Calculated properties

## monoclinic zirconia (P2_1/c, #14), Te_O defect, charge -1, spin 1/2, on the O site with 3 Zr at a mean 2.09 Å, about C1 symmetry, nucleus: Zr with 7 O at 2.04 to 2.30 Å, 3.07 Å from the atom with the most spin
hybrid DFT (HSE06) results
remark: hardly checked against measurements for such a metal; the orbital term is left out, and may be large; the isotropic part lacks core polarization
b(⁹¹Zr) (axial hf coupling, A∥ = a + 2b): -6.33 MHz

## HZO (Pc, #7), Ga_Hf–Ti_Hf center, polar orthorhombic phase, Hf and Zr in alternate (001) planes, charge 0, spin 1/2, about C1 symmetry, nucleus: Zr with 7 O at 2.03 to 2.29 Å, 3.53 Å from the atom with the most spin
hybrid DFT (HSE06) results
remark: hardly checked against measurements for such a metal; a lower, rearranged state exists; the isotropic part lacks core polarization
b(⁹¹Zr) (axial hf coupling, A∥ = a + 2b): -0.48 MHz